Relaxed structures from a DFT study of Te on Sb's site at the Al core of the 30° Shockley partial in AlSb (F-43m)

They can include metastable forms and reference structures, such as a clean host or a free molecule. Learned potentials proposed many of the starting structures, and made any amorphous part.

The defect in the dipole's cell (Al288Sb287Te, charge -1), relaxed in r2SCAN:
576
Lattice="23.3494 -21.4254 1.0394 22.1577 21.4254 -0.9375 0 0 17.4789" pbc="T T T"
Sb 13.609 10.242 -0.403
Al 16.15 11.125 -0.265
Al 31.294 11.162 -0.321
Sb 18.726 6.68 -0.217
Sb 26.307 6.675 -0.178
Al 21.253 7.563 -0.178
Al 28.816 7.571 -0.231
Sb 21.23 10.239 -0.19
Sb 28.791 10.239 -0.236
Al 23.754 11.13 -0.181
Sb 16.18 13.81 -0.234
Al 18.72 14.693 -0.153
Al 26.284 14.705 -0.169
Al 26.379 4.004 -0.12
Sb 23.763 13.805 -0.139
Sb 18.785 17.37 -0.057
Sb 26.321 17.378 -0.083
Al 16.517 0.436 0.029
Al 24.007 0.436 0.032
Al 21.325 18.279 -0.027
Sb 14.045 -0.471 0.059
Al 14.109 -3.145 0.273
Al 29.267 -3.122 0.253
Sb 31.91 -7.563 0.42
Sb 34.464 -3.913 0.419
Al 11.684 -6.81 0.504
Al 34.442 -6.622 0.523
Sb 11.672 -4.184 0.507
Sb 9.141 -7.614 0.655
Al 6.676 -3.123 0.8
Al 37.025 -3.077 0.916
Sb 6.76 -0.44 1.012
Al 4.294 0.465 1.061
Sb 44.865 -0.464 1.182
Al 42.378 0.446 1.244
Sb 4.61 3.134 1.33
Sb 37.191 -0.415 1.381
Al 7.188 3.989 1.416
Sb 7.24 6.677 1.502
Al 37.584 4.094 1.631
Sb 37.626 6.748 1.667
Al 9.792 7.537 1.692
Sb 12.428 3.054 1.816
Sb 35.085 3.246 1.814
Al 32.577 7.633 1.819
Sb 32.57 10.287 1.834
Al 12.341 11.164 1.757
Al 14.952 3.986 1.942
Sb 14.906 6.671 1.861
Sb 30.089 6.685 1.941
Sb 17.427 10.242 1.933
Al 30.149 4.014 2.012
Sb 22.525 6.673 2.015
Al 17.439 7.561 1.954
Al 25.042 7.563 2.008
Sb 25.013 10.235 2
Al 19.96 11.127 1.993
Al 27.53 11.127 1.959
Sb 19.978 13.805 2.035
Sb 27.527 13.794 1.999
Sb 32.737 -0.459 2.124
Sb 20.076 3.113 2.058
Sb 27.65 3.109 2.066
Al 22.593 4 2.076
Al 22.508 14.7 2.055
Sb 22.56 17.375 2.149
Al 25.088 18.286 2.126
Sb 10.368 -0.655 2.173
Sb 25.303 -0.459 2.216
Al 12.753 0.406 2.222
Al 20.242 0.443 2.22
Al 27.808 0.436 2.181
Sb 17.746 -0.452 2.251
Sb 20.384 -18.298 2.397
Al 22.912 -17.391 2.363
Sb 22.989 -14.715 2.444
Al 22.992 -6.687 2.446
Sb 22.929 -4.015 2.369
Al 17.869 -3.124 2.386
Al 25.448 -3.13 2.377
Al 17.981 -13.796 2.51
Al 25.522 -13.825 2.457
Sb 17.98 -11.129 2.532
Sb 25.546 -11.147 2.483
Al 28.08 -10.265 2.533
Al 20.498 -10.244 2.483
Sb 20.473 -7.573 2.461
Sb 28.071 -7.585 2.5
Al 15.422 -6.696 2.534
Sb 15.371 -4.027 2.464
Sb 30.561 -4.015 2.479
Al 33.086 -3.088 2.534
Al 30.604 -6.695 2.58
Al 35.051 0.703 2.625
Sb 33.164 -11.186 2.685
Al 12.941 -10.284 2.669
Sb 12.929 -7.632 2.692
Sb 35.714 -7.56 2.74
Al 10.402 -3.23 2.671
Al 7.881 -6.735 2.86
Sb 7.892 -4.081 2.94
Al 38.263 -6.708 2.982
Sb 38.323 -4.028 3.076
Al 40.886 -3.15 3.177
Sb 3.061 -0.456 3.238
Al 8.184 0.419 3.178
Al 0.576 0.455 3.303
Sb 41.14 -0.479 3.412
Al 38.65 0.393 3.518
Sb 8.489 3.078 3.6
Sb 38.8 3.096 3.756
Al 11.071 3.902 3.934
Sb 11.07 6.612 3.907
Al 36.366 7.627 3.868
Al 33.857 4.186 4.006
Sb 33.83 6.822 3.999
Al 13.604 7.545 4.022
Sb 13.61 10.244 3.967
Al 31.309 11.151 4.045
Al 28.826 7.577 4.133
Sb 28.798 10.245 4.132
Al 16.148 11.131 4.107
Sb 16.173 13.817 4.141
Sb 16.26 3.106 4.164
Sb 31.422 3.106 4.175
Al 18.785 3.999 4.225
Al 26.381 4.002 4.247
Sb 18.724 6.676 4.154
Sb 26.316 6.675 4.189
Al 21.251 7.561 4.193
Sb 21.23 10.237 4.18
Al 23.755 11.13 4.189
Sb 23.767 13.805 4.229
Al 18.714 14.696 4.223
Al 26.289 14.704 4.2
Al 31.512 0.41 4.331
Sb 23.873 3.109 4.27
Sb 18.773 17.373 4.325
Sb 26.334 17.379 4.285
Al 21.312 18.28 4.349
Sb 21.531 -0.452 4.406
Sb 29.017 -0.463 4.408
Al 16.449 0.436 4.414
Al 24.033 0.438 4.39
Sb 24.155 -18.291 4.541
Al 21.654 -3.123 4.543
Sb 13.954 -0.473 4.469
Al 19.144 -17.397 4.603
Al 26.702 -17.392 4.559
Sb 26.78 -14.713 4.644
Al 21.736 -13.821 4.638
Sb 24.26 -7.581 4.64
Al 19.207 -6.685 4.646
Sb 19.146 -4.015 4.572
Sb 26.729 -4.025 4.585
Al 14.099 -3.141 4.648
Al 29.251 -3.127 4.629
Sb 19.216 -14.719 4.676
Al 29.326 -13.836 4.716
Sb 21.753 -11.145 4.665
Sb 29.359 -11.149 4.731
Al 24.278 -10.257 4.665
Al 16.721 -10.242 4.727
Sb 16.696 -7.577 4.709
Al 26.788 -6.7 4.67
Sb 14.214 -11.149 4.829
Al 31.9 -10.262 4.846
Sb 31.914 -7.564 4.789
Sb 34.479 -3.912 4.781
Al 11.655 -6.722 4.875
Al 34.448 -6.621 4.889
Sb 11.617 -4.061 4.881
Sb 9.142 -7.614 5.023
Al 6.701 -3.143 5.166
Al 35.107 0.717 5.24
Al 37.061 -3.106 5.262
Sb 6.862 -0.463 5.335
Al 4.374 0.454 5.409
Sb 44.817 -0.462 5.575
Al 42.323 0.446 5.648
Sb 37.415 -0.477 5.723
Sb 4.622 3.129 5.694
Al 7.195 3.99 5.773
Sb 7.244 6.678 5.866
Al 37.603 4.088 5.954
Sb 37.633 6.744 6.023
Sb 35.113 3.237 6.13
Al 9.796 7.535 6.061
Al 12.341 11.165 6.127
Sb 12.407 3.05 6.186
Sb 14.9 6.662 6.233
Al 32.575 7.641 6.21
Sb 32.568 10.294 6.221
Al 14.941 3.974 6.315
Al 30.141 4.016 6.34
Sb 30.087 6.689 6.31
Al 17.435 7.556 6.324
Sb 17.426 10.237 6.301
Al 27.532 11.124 6.329
Sb 20.082 3.115 6.428
Sb 27.643 3.109 6.437
Al 22.6 4 6.446
Sb 22.528 6.673 6.383
Al 25.046 7.562 6.374
Sb 25.015 10.233 6.369
Al 19.96 11.123 6.362
Sb 19.982 13.8 6.401
Sb 27.526 13.79 6.371
Al 22.511 14.699 6.422
Sb 32.954 -0.395 6.471
Sb 22.567 17.374 6.512
Al 25.094 18.288 6.489
Sb 17.765 -0.454 6.591
Sb 25.273 -0.463 6.603
Al 12.642 0.401 6.633
Al 20.257 0.444 6.573
Al 27.767 0.436 6.577
Al 22.909 -17.391 6.739
Sb 22.924 -4.017 6.743
Al 17.873 -3.125 6.748
Al 25.442 -3.132 6.749
Sb 20.38 -18.298 6.774
Sb 22.988 -14.714 6.816
Al 25.52 -13.82 6.829
Sb 20.471 -7.573 6.834
Al 22.989 -6.689 6.818
Sb 15.375 -4.03 6.827
Sb 30.586 -3.993 6.842
Al 17.983 -13.795 6.872
Sb 17.981 -11.128 6.902
Sb 25.549 -11.141 6.853
Al 28.084 -10.258 6.904
Al 20.498 -10.243 6.854
Sb 28.081 -7.576 6.869
Al 15.426 -6.698 6.898
Al 30.616 -6.678 6.946
Al 33.116 -3.048 6.887
Al 12.94 -10.282 7.021
Sb 12.93 -7.632 7.024
Sb 33.165 -11.188 7.055
Sb 35.709 -7.559 7.112
Al 10.393 -3.235 7.131
Al 7.88 -6.743 7.233
Sb 7.883 -4.089 7.328
Al 38.256 -6.703 7.362
Sb 38.302 -4.019 7.47
Al 40.864 -3.139 7.557
Sb 10.418 -0.646 7.572
Sb 3.092 -0.454 7.574
Al 8.047 0.444 7.583
Al 0.607 0.456 7.645
Sb 41.046 -0.46 7.826
Al 38.547 0.473 7.964
Sb 8.464 3.09 7.973
Sb 38.784 3.148 8.132
Al 36.367 7.619 8.222
Al 11.061 3.895 8.311
Al 33.853 4.072 8.334
Sb 11.065 6.607 8.28
Sb 13.609 10.243 8.336
Sb 33.854 6.736 8.355
Al 13.6 7.543 8.391
Al 31.298 11.156 8.418
Sb 16.269 3.104 8.532
Sb 31.387 3.134 8.532
Sb 18.727 6.679 8.523
Al 28.822 7.567 8.503
Sb 21.23 10.239 8.55
Sb 28.794 10.235 8.504
Al 16.149 11.125 8.475
Sb 16.18 13.81 8.507
Al 31.597 0.471 8.609
Sb 23.876 3.108 8.644
Al 18.788 4.003 8.592
Al 26.386 4.003 8.62
Sb 26.311 6.674 8.562
Al 21.253 7.563 8.561
Al 23.755 11.13 8.557
Sb 23.763 13.805 8.6
Al 18.72 14.693 8.587
Al 26.284 14.704 8.57
Sb 29.094 -0.453 8.742
Sb 18.786 17.37 8.681
Sb 26.321 17.378 8.656
Al 21.325 18.279 8.712
Sb 14.045 -0.471 8.798
Sb 21.506 -0.453 8.785
Al 16.517 0.436 8.769
Al 24.008 0.436 8.772
Sb 24.165 -18.291 8.909
Al 26.71 -17.393 8.924
Sb 19.137 -4.015 8.944
Al 21.646 -3.124 8.914
Al 19.146 -17.389 8.977
Sb 19.215 -14.712 9.045
Sb 26.783 -14.714 9.01
Al 21.737 -13.818 9.008
Sb 21.756 -11.142 9.035
Al 24.281 -10.253 9.035
Sb 24.265 -7.577 9.009
Al 19.199 -6.685 9.017
Al 26.794 -6.694 9.037
Sb 26.739 -4.017 8.952
Al 14.109 -3.145 9.013
Al 29.265 -3.122 8.989
Al 29.33 -13.842 9.084
Sb 29.359 -11.153 9.1
Al 16.713 -10.247 9.095
Sb 16.687 -7.58 9.081
Sb 14.201 -11.147 9.196
Al 31.899 -10.263 9.215
Sb 31.909 -7.564 9.159
Al 11.684 -6.811 9.243
Sb 11.672 -4.184 9.247
Sb 34.46 -3.914 9.153
Al 34.441 -6.622 9.261
Sb 9.143 -7.618 9.396
Al 6.677 -3.123 9.539
Al 37.019 -3.077 9.651
Sb 6.761 -0.441 9.751
Al 4.294 0.465 9.8
Sb 44.866 -0.464 9.922
Al 42.379 0.447 9.979
Sb 37.192 -0.411 10.113
Sb 4.61 3.134 10.07
Al 7.188 3.989 10.156
Sb 7.24 6.678 10.242
Al 37.59 4.096 10.345
Sb 37.627 6.749 10.391
Al 9.793 7.537 10.431
Sb 35.081 3.265 10.535
Al 32.583 7.626 10.544
Al 12.342 11.164 10.497
Sb 12.428 3.054 10.555
Sb 14.906 6.671 10.6
Sb 32.572 10.282 10.579
Al 14.951 3.986 10.68
Al 30.158 4.013 10.739
Sb 30.093 6.685 10.682
Al 17.439 7.561 10.694
Al 25.042 7.563 10.745
Sb 17.427 10.242 10.673
Sb 25.014 10.234 10.738
Al 19.96 11.127 10.732
Al 27.53 11.127 10.696
Sb 27.527 13.794 10.738
Sb 20.076 3.113 10.798
Sb 27.657 3.109 10.811
Al 22.593 4 10.814
Sb 22.525 6.673 10.754
Sb 19.979 13.805 10.774
Al 22.508 14.7 10.794
Sb 10.368 -0.655 10.912
Sb 32.733 -0.459 10.855
Al 27.809 0.436 10.916
Sb 22.561 17.375 10.888
Al 25.089 18.286 10.865
Sb 17.746 -0.452 10.99
Sb 25.303 -0.458 10.956
Al 12.753 0.406 10.961
Al 20.242 0.443 10.96
Sb 20.388 -18.297 11.14
Al 22.916 -17.391 11.107
Sb 22.93 -4.014 11.109
Al 17.869 -3.124 11.125
Al 25.449 -3.13 11.116
Sb 22.991 -14.714 11.184
Al 17.982 -13.795 11.242
Al 25.523 -13.824 11.197
Sb 25.547 -11.146 11.223
Al 20.499 -10.244 11.222
Sb 20.473 -7.573 11.2
Sb 28.072 -7.584 11.239
Al 22.992 -6.687 11.185
Sb 15.371 -4.027 11.204
Sb 30.561 -4.014 11.217
Sb 17.981 -11.129 11.269
Al 28.081 -10.264 11.273
Al 15.422 -6.696 11.273
Al 30.604 -6.694 11.319
Al 33.087 -3.088 11.269
Al 35.044 0.726 11.312
Sb 33.164 -11.186 11.424
Al 12.941 -10.284 11.403
Sb 12.929 -7.633 11.431
Al 10.402 -3.23 11.41
Sb 35.714 -7.559 11.478
Al 7.881 -6.735 11.598
Al 38.263 -6.705 11.721
Sb 7.892 -4.082 11.679
Sb 38.32 -4.022 11.813
Al 40.887 -3.151 11.915
Al 8.184 0.42 11.917
Sb 3.061 -0.456 11.978
Al 0.577 0.456 12.042
Sb 41.143 -0.479 12.15
Al 38.651 0.383 12.25
Sb 8.489 3.078 12.339
Sb 38.794 3.089 12.478
Sb 11.071 6.612 12.646
Al 36.375 7.63 12.588
Al 11.071 3.902 12.673
Al 33.82 4.206 12.673
Sb 33.835 6.832 12.75
Sb 13.61 10.245 12.707
Al 13.604 7.545 12.761
Al 16.149 11.132 12.846
Al 31.307 11.154 12.781
Sb 16.26 3.105 12.903
Sb 31.418 3.098 12.926
Sb 18.724 6.675 12.893
Sb 26.314 6.676 12.928
Al 21.25 7.561 12.931
Al 28.822 7.58 12.867
Sb 21.23 10.237 12.919
Sb 28.796 10.247 12.871
Al 23.754 11.13 12.927
Sb 16.173 13.818 12.879
Al 26.289 14.705 12.939
Sb 23.872 3.109 13.009
Al 18.784 3.998 12.964
Al 26.378 4.003 12.984
Sb 23.767 13.805 12.968
Al 18.715 14.696 12.962
Sb 26.334 17.379 13.024
Sb 21.531 -0.453 13.146
Sb 29.015 -0.463 13.147
Al 24.032 0.438 13.129
Al 31.512 0.398 13.064
Sb 18.773 17.374 13.064
Al 21.313 18.28 13.088
Sb 13.954 -0.473 13.209
Al 16.449 0.436 13.153
Sb 24.159 -18.291 13.284
Al 19.148 -17.394 13.344
Al 26.705 -17.392 13.3
Sb 19.145 -4.016 13.312
Sb 26.73 -4.024 13.325
Al 21.653 -3.124 13.282
Sb 19.214 -14.718 13.412
Sb 26.781 -14.712 13.384
Al 21.738 -13.821 13.377
Sb 21.752 -11.145 13.404
Al 24.278 -10.256 13.404
Sb 16.695 -7.578 13.449
Sb 24.26 -7.581 13.379
Al 19.207 -6.686 13.385
Al 26.789 -6.699 13.41
Al 14.099 -3.141 13.387
Al 29.254 -3.127 13.368
Al 29.327 -13.836 13.456
Sb 29.359 -11.148 13.471
Al 16.722 -10.243 13.464
Sb 31.915 -7.562 13.528
Sb 34.478 -3.911 13.519
Sb 14.213 -11.147 13.567
Al 31.901 -10.261 13.586
Al 11.655 -6.722 13.614
Al 34.449 -6.623 13.629
Sb 11.616 -4.061 13.621
Sb 9.141 -7.612 13.763
Al 6.701 -3.142 13.904
Al 35.098 0.654 13.925
Al 37.057 -3.108 14.002
Sb 6.862 -0.462 14.074
Al 4.374 0.455 14.148
Sb 44.817 -0.462 14.314
Al 42.323 0.445 14.387
Sb 4.625 3.129 14.434
Sb 37.423 -0.468 14.469
Al 7.197 3.991 14.513
Sb 7.244 6.679 14.605
Al 37.679 4.106 14.688
Sb 37.619 6.752 14.761
Al 9.796 7.535 14.8
Sb 12.407 3.05 14.926
Te 35.109 3.256 14.863
Al 32.56 7.651 14.949
Al 12.341 11.165 14.867
Sb 14.901 6.662 14.972
Sb 30.078 6.695 15.05
Sb 17.426 10.237 15.04
Sb 32.566 10.301 14.96
Al 14.941 3.974 15.055
Al 30.129 4.027 15.08
Sb 22.527 6.674 15.122
Al 17.435 7.556 15.063
Al 25.044 7.563 15.113
Sb 25.013 10.234 15.108
Al 19.96 11.123 15.101
Al 27.529 11.125 15.068
Sb 19.982 13.8 15.14
Sb 27.525 13.792 15.111
Sb 32.952 -0.383 15.216
Sb 20.08 3.114 15.167
Sb 27.638 3.109 15.176
Al 22.596 4 15.185
Al 22.511 14.699 15.162
Al 25.095 18.288 15.228
Sb 17.764 -0.455 15.33
Sb 25.272 -0.463 15.342
Al 20.257 0.444 15.312
Al 27.766 0.436 15.317
Sb 22.567 17.374 15.251
Al 12.642 0.402 15.373
Sb 20.38 -18.299 15.514
Al 22.911 -17.39 15.479
Sb 22.924 -4.018 15.482
Al 17.872 -3.125 15.488
Al 25.442 -3.133 15.489
Sb 22.988 -14.713 15.555
Al 17.987 -13.801 15.611
Al 25.521 -13.819 15.568
Sb 17.976 -11.134 15.641
Sb 25.55 -11.14 15.593
Al 28.086 -10.255 15.644
Al 20.496 -10.248 15.593
Sb 20.469 -7.577 15.573
Sb 28.085 -7.572 15.608
Al 15.426 -6.698 15.637
Al 22.988 -6.691 15.557
Sb 15.375 -4.031 15.566
Sb 30.593 -3.983 15.583
Al 33.128 -3.047 15.633
Al 30.621 -6.673 15.687
Sb 33.166 -11.188 15.795
Al 12.94 -10.282 15.76
Sb 12.93 -7.632 15.763
Sb 35.71 -7.559 15.852
Al 10.393 -3.235 15.871
Al 7.879 -6.74 15.971
Al 38.256 -6.703 16.1
Sb 7.882 -4.087 16.067
Sb 38.302 -4.017 16.209
Al 40.865 -3.141 16.297
Sb 10.419 -0.646 16.311
Sb 3.092 -0.454 16.313
Al 8.047 0.444 16.322
Al 0.607 0.455 16.385
Sb 41.047 -0.461 16.565
Al 38.548 0.462 16.723
Sb 8.465 3.09 16.713
Sb 38.769 3.14 16.887
Sb 11.066 6.606 17.019
Al 36.377 7.624 16.981
Al 11.062 3.895 17.051
Sb 33.856 6.759 17.089
Al 13.6 7.543 17.131
Al 33.813 4.112 17.175
Sb 16.268 3.104 17.271
Sb 31.372 3.128 17.266
Al 18.788 4.003 17.332
Al 31.597 0.465 17.371
Sb 23.871 3.107 17.382
Sb 21.505 -0.454 17.524
Sb 29.092 -0.452 17.482
Sb 24.166 -18.291 17.647
Al 19.141 -17.388 17.712
Al 26.711 -17.393 17.663
Sb 26.784 -14.714 17.749
Al 21.736 -13.819 17.748
Sb 24.266 -7.577 17.748
Sb 19.136 -4.015 17.684
Sb 26.74 -4.016 17.691
Al 21.646 -3.125 17.654
Sb 19.211 -14.713 17.788
Al 29.331 -13.841 17.823
Sb 29.36 -11.153 17.839
Sb 21.755 -11.143 17.774
Al 24.281 -10.254 17.774
Al 16.715 -10.247 17.837
Sb 16.686 -7.58 17.821
Al 19.199 -6.686 17.756
Al 26.794 -6.693 17.777
Sb 14.201 -11.144 17.936
Al 31.899 -10.262 17.954
